## iridium nickel silicide (IrNi3Si8) [R-3m], biaxially strained by -1.2% in the (0001) plane
PET-MAD-S 1.6 (machine-learned potential) results
cell volume per atom: 13.3 Å^3/atom

## Tl3SbO3 [R3m]
PBE results
ρ: 7.892 g/cc
avg. NN distance r_NN: 2.229 Å
length of lattice vector a: 9.103 Å
length of lattice vector c: 6.886 Å
O-site bond distance averaged over the first neighbor shell: 1.993 Å

## titanium platinum nickel silicide (TiPt2NiSi4) [Pm]
PET-OMat-S (machine-learned potential) results
lowest optical-branch frequency at the BZ center (negative for an imaginary mode): 83.11 cm^-1

## MoSSe [P-3m1]
PBE+D3(BJ) results
ρ: 6.201 g/cc
avg. NN distance r_NN: 2.444 Å
length of lattice vector a: 3.212 Å
length of lattice vector c: 12.41 Å
⟨d_NN⟩ (Mo site, 6-fold coordination): 2.464 Å